VPd3 (space group Pm-3m, no. 221), biaxial ε_∥ = +1.6%, (111) plane / optB88-vdW (remark: not the ground state) / DOS near E_F (about ±0.2 eV) 1.262 states/eV per atom / average electron speed at the Fermi level 2.169 10⁵ m/s / spin polarization around the Fermi energy 85.38 % / maximum atom-resolved spin moment 1.408 μB / average in-plane stress (σ_xx + σ_yy)/2 (tensile > 0) 5.205 GPa
Y2Co2RhSn (space group C2/m, no. 12) / GGA-PBEsol / atomic volume 17.3 Å³ per atom
SrAg2PbS4 (space group I-42m, no. 121) / GGA-PBEsol / B_0 52 GPa
ZrMoS4 (space group Pm, no. 6) / HSE06+D3(BJ) / atomic volume 18.5 Å³ per atom
Ti2ZrS4Se2 (space group P3m1, no. 156), (0001) in-plane biaxial strain of +1%, no out-of-plane cell relaxation / rVV10 (remark: without LO-TO splitting) / highest Γ-point phonon frequency 332 1/cm
SrMg2As2 (space group I4/mmm, no. 139) / PBEsol+D3(BJ) / elastic tensor component C44 7.49 GPa / median optical excitation energy 3.287 eV / Poisson's ratio (Hill) 0.325
MoWFe8 (space group Cmmm, no. 65) / EAM (force field) / B_0 185 GPa
La2Ag2O5 (space group C2/m, no. 12), under 4 GPa / r2SCAN+D3(BJ)+SOC / DOS near E_F (about ±0.2 eV) 0.262 states/eV per atom